DFT results

r2SCAN run on rhombohedral LaGaO3, +3.6% biaxial strain parallel to (0001) finished: strain-induced change in total energy = 35.26 meV per atom, average in-plane normal stress (+ tensile, − compressive) = 12.69 GPa